Simulation summary

1. orthorhombic Co₂AlB₂ (space group Cmmm, #65): r2SCAN meta-GGA G 118 GPa, tensile modulus 303 GPa
2. tetragonal Ta₄Rh₉Pt₇ (space group P4/mmm, #123): r2SCAN meta-GGA G 131 GPa, tensile modulus 341 GPa
3. triclinic Na₁₈LiSr₂Mg₁₉RhBi₁₉ (space group P1, #1): r2SCAN+rVV10 G 16 GPa, tensile modulus 39 GPa
4. RbNaDy2O4 (space group P63/mmc): r2SCAN meta-GGA G 54 GPa, tensile modulus 135 GPa
5. hexagonal ThRuGaH₂ (space group P6₃/mmc, #194): r2SCAN meta-GGA G 32 GPa, tensile modulus 89 GPa
6. Li2Mg5In2O9 (space group C2/m): r2SCAN+rVV10 G 104 GPa, tensile modulus 253 GPa
7. Mg4Fe7In(SO4)8F8 (space group P-1): r2SCAN+U G 33 GPa, tensile modulus 85 GPa
8. orthorhombic CaFe₂AsN (space group Cmcm, #63): r2SCAN meta-GGA G 70 GPa, tensile modulus 173 GPa
9. hexagonal Ge (space group P6₁22, #178): r2SCAN+rVV10 G 44 GPa, tensile modulus 107 GPa; vs experiment: Ge (Fd-3m): shear modulus = 56.4 GPa (treated as isotropic solid), Young's modulus = 131.6 GPa (isotropic aggregate from single-crystal elastic constants)
10. orthorhombic Ag₂O (space group Ibam, #72): r2SCAN meta-GGA G 7 GPa, tensile modulus 19 GPa
11. monoclinic B₉C₂N₉ (space group Cm, #8): r2SCAN+rVV10 G 102 GPa, tensile modulus 249 GPa
12. Mn8Ge2B3 (space group Pmmn): r2SCAN meta-GGA G 100 GPa, tensile modulus 236 GPa
13. monoclinic NiRhBi₄ (space group P2₁/c, #14): r2SCAN+rVV10 G 20 GPa, tensile modulus 57 GPa
14. triclinic AgHgCd₂InTeS₄ (space group P1, #1): r2SCAN+rVV10 G 14 GPa, tensile modulus 39 GPa
15. hexagonal Zn₃BN₃ (space group P6₃/m, #176): r2SCAN meta-GGA G 32 GPa, tensile modulus 89 GPa
16. monoclinic Y₅ThO₉ (space group C2/m, #12): r2SCAN meta-GGA G 67 GPa, tensile modulus 176 GPa